compound, symmetry, system, functional, remark, result
Ga3ZnCo4, "P4/mmm, #123", "neutral zinc monovacancy, 32-atom supercell", HSE, "doubtful: the average over energy may be far from the value at the Fermi level itself, and can even change the other way", density of states within about 0.4 eV of the Fermi level 0.252 states/eV per atom
CuHoAs2, "P4/nmm, #129", -, PBEsol+U, -, density of states within about 0.2 eV of the Fermi level 0.250 states/eV per atom; spin polarisation near the Fermi level 2.75 %; largest spin moment on one atom 3.952 μB
Pt2TiTa2Se10, "Cm, #8", "free-standing 2D crystal, 2-layer", r2SCAN+D3(BJ), -, density of states within about 0.2 eV of the Fermi level 0.266 states/eV per atom
RbSbS2, "P-1, #2", "lead on the antimony site (site 2 of 2), 12.5% Pb doping", DD-r2SCANH, doubtful, computed widest gap near the Fermi level 1.679 eV
Pd3Se, "Cmcm, #63", "(110) surface, 13.6-Å-thick slab", r²SCAN, -, density of states within about 0.2 eV of the Fermi level 0.550 states/eV per atom
Al2Ag2Y, "Fmmm, #69", -, HSE, -, computed band gap 0.0 eV
Ni5Ir4, "I4/mmm, #139", -, GGA-PBEsol, -, computed band gap 0.0 eV
RuKTeO6, "P312, #149", -, SOGGA11, "not the ground state; doubtful: the moment doesn't fit the electron count, so bands are partly filled on this k-mesh", largest spin moment on one atom 1.857 μB